r²SCAN run on Ca2Ru2Al (space group Immm) finished: net spin moment = 0.00 μ_B/atom
r²SCAN+rVV10 run on TlLaTeSe (space group P3m1) finished: net spin moment = 0.00 μ_B/atom
r²SCAN run on Al3AuOs2 (space group P4/mmm, tetragonal) finished: net spin moment = 0.00 μ_B/atom
r²SCAN+U run on CrLiSi2O6 (space group C2/c, monoclinic) (remark: the magnetic order is undecided) finished: net spin moment = 0.00 μ_B/atom
GGA-PBE run on Pb2Y3Ba (space group P4/nmm, tetragonal) finished: net spin moment = 0.00 μ_B/atom
optB86b-vdW run on AcCBr (space group C2/m, monoclinic) finished: net spin moment = 0.00 μ_B/atom
r²SCAN run on NiPtSn2 (space group P-3m1) finished: net spin moment = 0.00 μ_B/atom
GGA-PBE run on IrLa2 (space group I4/mcm, tetragonal) finished: net spin moment = 0.00 μ_B/atom
GGA-PBEsol run on SnHgTl2Te4 (space group I-42m, tetragonal) finished: net spin moment = 0.00 μ_B/atom
r²SCAN+rVV10 run on Cs3Re3S4I4 (space group Fm-3m) finished: net spin moment = 0.00 μ_B/atom
r²SCAN+rVV10 run on Zr2RePd (space group Fm-3m) finished: net spin moment = 0.00 μ_B/atom
r²SCAN run on Ca2Ru3IrSi4 (space group P42/mcm) finished: net spin moment = 0.00 μ_B/atom
r²SCAN+U run on MoPoO6 (space group R-3, rhombohedral) finished: net spin moment = 0.00 μ_B/atom
r²SCAN run on RhCoO3 (space group R-3, rhombohedral) finished: net spin moment = 0.00 μ_B/atom
r²SCAN run on Pb2Pt (space group I4/mcm, tetragonal) finished: net spin moment = 0.00 μ_B/atom
r²SCAN run on Y3O4I (space group P4/mmm, tetragonal) finished: net spin moment = 0.00 μ_B/atom